Computed values

Al$_2$Ca$_3$N$_4$ in #58 was studied in DFT-r2SCAN, where its 44 component of the elastic stiffness tensor in Voigt notation equals 89.5 GPa, its 55 component of the elastic stiffness tensor in Voigt notation equals 92.6 GPa and its 66 component of the elastic stiffness tensor in Voigt notation equals 91.4 GPa.